Simulation summary

magnesium metasilicate (MgSiO$_{3}$) [C2/m], antimony at the magnesium position, 25% Sb doping
functional: PBE+D4
total magnetic moment per cell: 1 μ_B
maximum spin magnetic moment on a single atom: 0.888 μ_B